Crystal  System  Theory  Remark  ħω_eff, charge state q = +3, along the +3/+2 configuration coordinate [meV]  Franck–Condon relaxation energy in charge state +2 after a vertical transition from charge state +3 [eV]  S_HR in charge state +2, from the geometry of charge state +3  ħω_eff, charge state q = +2, along the +3/+2 configuration coordinate [meV]  PL band width W(0 K) for electron capture by the +3 state [eV]
GaN  pair made of a manganese dopant on a gallium site and a nitrogen-site vacancy, spin-polarized, total moment 4 μB at charge state +3 and 3 μB at charge state +2  DFT-r2SCAN  the spin is unsure; one charge would lose its carrier to a band; such values missed their lab check  18  0.72  31  19  0.35